Ni6MgAs4 (space group P-6m2) by LAK => DOS within ~0.4 eV of EF 0.522 states/eV per atom